Calculated properties

Q: What does r²SCAN+rVV10 give for F-covered Al(100) at a coverage of 9.4 F atoms/nm², starting from the clean surface (surface unit cell of 1.27 nm²) (remark: a rebuilt layer, which a real surface needn't reach; from a provisional projection)?
A: The mean ICOHP of the intact Al–Al back bonds before modification, for surface Al bonded to 1 F of the added atoms is -1.99 eV and the mean ICOHP per intact Al–Al back bond in the modified surface, surface Al carrying 1 added F is -2.12 eV.

Task: estimate the r²SCAN+rVV10 result for AlN(10-10) (initially clean) + 9.7 HBr(ads) per nm² (surface unit cell of 0.93 nm²) (remark: a rebuilt layer, which a real surface needn't reach; from a provisional projection).
Answer: pre-modification mean ICOHP of the back bonds to Al that survive, at surface N that becomes bonded to 1 added H -6.43 eV and average N-Al back-bond ICOHP after surface modification (unbroken bonds, surface N with 1 added H) -5.63 eV